Computed values

* NH2/NH-terminated amorphous Si3N4 (4.3 NH2/nm², 4.3 NH/nm²), reaction Mo(CO)6 → MoC6O6(NH2)* (in which the surface's Si-N bond parts, with what it took from the surface in brackets) at a full inhibitor layer of HCOOH (bound by HCOOH + NH2* → CHO2* + NH3; 4.3 per nm²), less one molecule per cell,, 1.16 nm² cell, gas at 10 Pa: transition-state theory on r2SCAN+rVV10 (remark: not checked against measurements; an unconfirmed saddle; its edge-sharing tetrahedra may be unusually reactive; one patch of a glass that a learned potential made; the slab has a lower form; with estimated vibrations) log10 A (s⁻¹), reaction from the adsorbed state, 250 °C 10.6, base-10 logarithm of the unimolecular rate constant from the adsorbed state in s⁻¹ at 250 °C -2.6
* dissociation of adsorbed Ir(CH2CHCH2) into adsorbed Ir(CH2CHCH) and H on Ir(211): optB88-vdW//rev-vdW-DF2 (remark: the same calculation in rev-vdW-DF2 missed its lab check) transition-state energy relative to the adsorbed reactant 0.56 eV